DFT results

MgZr2Tl [P4/mmm, No. 123]; r2SCAN; D_calc 7.57 g/cm3; energy of cohesion 3.81 eV/atom; density of states at the Fermi level 0.891 per eV per atom
Ca2PI [R-3m]; an independent-particle absorption spectrum (r2SCAN+rVV10, shifted to HSE06's gap); birefringence (λ = 589 nm) 0.045; index of refraction at 589 nm 2.55; calculated absorption onset relative to the band gap 0.33 eV
CuIn3Ir2S8 [Imm2]; r2SCAN; εs 15.6
Lu3GaZr2F20 [P1]; r2SCAN (remark: without LO-TO splitting); maximum zone-center phonon frequency (no LO-TO splitting) 621 cm⁻¹
Sr14Sn3As12 [R3, No. 146]; HSE06; calculated smallest direct band-gap energy Eg,dir 1.52 eV; calculated energy gap including spin-orbit interaction 1.47 eV
PtGeTe [P2_13, No. 198]; r2SCAN; D_calc 10.52 g/cm3; E_compound − E_competing phases 29 meV/atom; energy of cohesion 4.42 eV/atom
UCo2B2 [I4/mmm, No. 139]; derived from r2SCAN and from harmonic phonons (PBEsol); harmonic volumetric specific heat at 298 K calculated with PBEsol 2.94 MJ/(m³·K)
ReO2F [P4/mmm, No. 123]; r2SCAN+rVV10, for the best-conducting or the mean polarisation; lowest plasmon energy for the most conductive or the average polarisation 3.38 eV
NaLiPd2 [Imm2, No. 44]; r2SCAN; magnetization M 0.00 μ_B/atom
KCuThSe3 [Cmcm, No. 63]; r2SCAN; atomic volume 27.9 Å³ per atom
KCdSb [P63/mmc]; an independent-particle absorption spectrum (r2SCAN+rVV10, shifted to HSE06's gap); birefringence (λ = 589 nm) 0.607; index of refraction at 589 nm 3.30; calculated absorption onset relative to the band gap 0.02 eV
CsNbB2O6 [Cm, No. 8]; r2SCAN; shear modulus μ 28 GPa; modulus of elasticity 76 GPa